Calculations on the reaction O-Hf(C5H5)(NMe2)2* + H → O-Hf(C5H5)(NMe2)(NMeCH2)* + H2 (hydrogen abstraction by a radical; following O-H* + HfCp(NMe2)3 → O-Hf(C5H5)(NMe2)2* + HNMe2; the grafted Hf is bonded to one O of the surface) on α-cristobalite SiO2(101) with 4.9 single silanols per nm² (1.63 nm² cell) with RPBE//r²SCAN+rVV10 (remark: not checked against measurements) yield an activation barrier (from the adsorbed state) of -0.03 eV, a transition-state energy (relative to the separated reactants) of 0.02 eV, a reverse barrier (from the adsorbed products) of 0.74 eV and an overall barrier (largest rise from any state to a later one, desorption included) of 0.05 eV.
With optB88-vdW//r²SCAN+rVV10, we obtain for the reaction O-H* + Ru(acac)3 → O-Ru(acac)2* + Hacac (Ru(acac)3 = tris(acetylacetonato)ruthenium) on amorphous TiO2 surface with an OH density of 4.1 nm⁻² (slab cell with a surface area of 1.46 nm²) (remark: r2SCAN+rVV10 missed its lab check on barriers; a lower, reacted state exists; one patch of a glass that a learned potential made; the saddle covers only part of the step) an activation barrier (from the adsorbed state) of 1.22 eV.
Calculations on the reaction O-H* + Si2Cl6 → O-Si(SiCl3)Cl2* + HCl (first ligand exchange; SiCl3 = trichlorosilyl) on hydroxylated α-Al2O3(0001), with 15.3 bridging OH per nm² (1.37 nm² cell) with RPBE//r²SCAN+rVV10 (remark: r2SCAN+rVV10 missed its lab check on barriers; a more strongly bound state lies off this path) yield an activation barrier (from the adsorbed state) of 0.92 eV and an overall barrier (largest rise from any state to a later one, desorption included) of 1.49 eV.
With RPBE//r²SCAN+rVV10, we obtain for the etch step (*Ge)GeCl3 + *Ge-Cl → *Ge + *Ge + GeCl4(g) (GeCl4 leaving, with a neighbour's Cl; once the site has reacted with 2 Cl2) on Si0.5Ge0.5(100)(2×1) with one Cl per dimer atom (site with one Ge atom initially bonded to one Cl (2.24 Å) and three Si (2.38, 2.38, 2.43 Å), 1.22 nm² surface cell) (remark: r2SCAN+rVV10 missed its lab check on barriers; a lower path may exist; includes the strain of a crowded layer; one random arrangement of the alloy) an activation barrier (from an intermediate) of 0.19 eV and a reverse barrier (from the adsorbed products) of 1.65 eV.
Calculations on the ligand transfer F* + SiHCl(CH3)2 → Cl* + SiHF(CH3)2, which hands Cl to a top Al atom (originally bonded to 5 F) on α-AlF3(01-12), five-coordinated site (A = 1.92 nm² per surface cell) with r²SCAN+rVV10 (remark: this method missed its lab check on barriers) yield an activation barrier (from the adsorbed state) of 0.60 eV, a transition-state energy (relative to the separated reactants) of -0.51 eV and a reverse barrier (from the adsorbed products) of 0.44 eV.
With HSE06-D3(BJ)//r²SCAN+rVV10, we obtain for the reaction GeH4 → GeH3* + H* (opening one of the surface's Si-Si bonds) on H-terminated Si(110) (one H per top-layer Si atom) (slab cell with a surface area of 1.25 nm²) (remark: r2SCAN+rVV10 missed its lab check on barriers) an activation barrier (from the adsorbed state) of 2.52 eV and a transition-state energy (relative to the separated reactants) of 2.30 eV.
With RPBE//r²SCAN+rVV10, we obtain for the ligand transfer F* + B(CH3)3 → CH3* + BF(CH3)2, which hands CH3 to a top Hf atom (originally bonded to 6 F) on HfF4(100) (1.52 nm² cell) (remark: r2SCAN+rVV10 missed its lab check on barriers) an activation barrier (from the adsorbed state) of 0.76 eV, a transition-state energy (relative to the separated reactants) of 1.32 eV, a reverse barrier (from the adsorbed products) of 0.19 eV and an overall barrier (largest rise from any state to a later one, desorption included) of 1.32 eV.
Calculations on the reaction WF4* → WF3* + F* (further dissociation; following WF6 → WF5* + F* and then WF5* → WF4* + F*; the grafted W is bonded to four Mo of the surface) on pristine Mo(110) surface (lateral cell area of 1.12 nm²) with rev-vdW-DF2//r²SCAN+rVV10 (remark: not checked against measurements) yield an activation barrier of 0.64 eV and a reverse barrier of 0.38 eV.
With RPBE//r²SCAN+rVV10, we obtain for the reaction SiMe(NMe2)3 → C7H20N3Si* + H* (by C-H scission, on the surface's metal atoms; SiMe(NMe2)3 = tris(dimethylamino)(methyl)silane) on clean (100) surface of TiN (slab cell with a surface area of 1.16 nm²) (remark: r2SCAN+rVV10 missed its lab check on barriers) an activation barrier (from the adsorbed state) of 1.82 eV and a transition-state energy (relative to the separated reactants) of 3.12 eV.
With ωB97M-V//r²SCAN+rVV10, we obtain for the reaction N-H* + Ta(NtBu)(NMe2)3 → N-Ta(NtBu)(NMe2)2* + HNMe2 (Ta(NtBu)(NMe2)3 = (tert-butylimido)tris(dimethylamido)tantalum) on amorphous Si3N4 with surface densities of 4.3 NH2 and 4.3 NH per nm² (slab cell with a surface area of 1.16 nm²) (remark: r2SCAN+rVV10 missed its lab check on barriers; crowded by its periodic images; its edge-sharing tetrahedra may be unusually reactive; one patch of a glass that a learned potential made; the slab has a lower form) an activation barrier (from the adsorbed state) of 0.62 eV and a transition-state energy (relative to the separated reactants) of -0.65 eV.
Calculations on the reaction SiH4(g) → SiH3* + H* (dissociative adsorption; SiH3 goes to the P atom and H to the Si atom) at the two atoms of one dimer (bare Si and bare P) on bare Si(001)-2×1 surface (lateral cell area of 2.36 nm²) with RPBE//r²SCAN+rVV10 (remark: r2SCAN+rVV10 missed its lab check on barriers) yield an activation barrier (from the adsorbed state) of 0.32 eV, a transition-state energy (relative to the separated reactants) of 0.56 eV, a reverse barrier of 1.55 eV and an overall barrier (largest rise from any state to a later one) of 0.56 eV.
With r²SCAN+rVV10, we obtain for the reaction O-H* + Si(nPr)(OMe)3 → O-Si(nPr)(OMe)2* + MeOH (Si(nPr)(OMe)3 = trimethoxy(propyl)silane) on amorphous HfO2 surface with an OH density of 6.7 nm⁻² (slab cell with a surface area of 1.19 nm²) (remark: this method missed its lab check on barriers; one patch of a glass that a learned potential made) an activation barrier (from the adsorbed state) of 0.72 eV and a transition-state energy (relative to the separated reactants) of -0.82 eV.
Calculations on the reaction Cl* + H* → HCl(g) (recombinative desorption) at neighbouring atoms of two dimers in one row (Ge-Cl and Ge-H) on otherwise H-terminated Ge(001)-(2×1) with one Sb atom as the dimer partner of the first atom (H-free Sb, 2.56 nm² cell) with rev-vdW-DF2//r²SCAN+rVV10 (remark: r2SCAN+rVV10 missed its lab check on barriers; no saddle was found) yield an activation barrier of 1.88 eV.
With RPBE//r²SCAN+rVV10, we obtain for the reaction O-H* + Hf(NMe2)4 → O-Hf(NMe2)3* + HNMe2 (first ligand exchange) on hydroxylated wurtzite ZnO(0001) with 5.6 bridging OH/nm² (lateral cell area of 1.08 nm²) (remark: r2SCAN+rVV10 missed its lab check on barriers; the polar slab has an unscreened field) an activation barrier (from the adsorbed state) of 0.23 eV, a transition-state energy (relative to the separated reactants) of -0.01 eV, a reverse barrier (from the adsorbed products) of 0.74 eV and an overall barrier (largest rise from any state to a later one, desorption included) of 0.23 eV.
With ωB97M-V//r²SCAN+rVV10, we obtain for the reaction H(g) + Cl* → HCl(g) (abstraction by a radical) at a surface C atom on 4H-SiC (000-1) surface with the remaining sites H-covered (neighbouring C site occupied by H, cell area 0.98 nm²) (remark: r2SCAN+rVV10 missed its lab check on barriers) an activation barrier (from the adsorbed state) of 0.19 eV, a transition-state energy (relative to the separated reactants) of 0.24 eV, a reverse barrier (from the adsorbed products) of 1.17 eV and an overall barrier (largest rise from any state to a later one, desorption included) of 0.24 eV.
With r²SCAN+rVV10, we obtain for the reaction SiMe(NMe2)3 → C7H20N3Si* + H* (by C-H scission; SiMe(NMe2)3 = tris(dimethylamino)(methyl)silane) on pristine Cu(111) (slab cell with a surface area of 0.88 nm²) (remark: this method missed its lab check on barriers) an activation barrier (from the adsorbed state) of 0.91 eV and a transition-state energy (relative to the separated reactants) of -0.10 eV.